| Compound | Symmetry | System | Functional | Remark | Conduction-band effective mass [m₀] |
|---|---|---|---|---|---|
| RbYIn2Br6 | No. 146 | - | vdW-DF-cx | - | 2.05 |
| RuAgF6 | No. 148 | -1.2% [0001] uniaxial strain | DFT-r2SCAN | doubtful | 1.91 |